Computed values

Formula & Symmetry & Case & Theory & Calculated smallest valence-to-conduction band gap at the same k-point [eV] \\
\hline
trigonal BeMgO2 & #156 & uniaxial strain ε = +0.5% along [1-100] & HSE06@PBE & 6.282 \\
monoclinic CNa4O6Si & #5 & at 8 GPa & HSEsol & 5.067 \\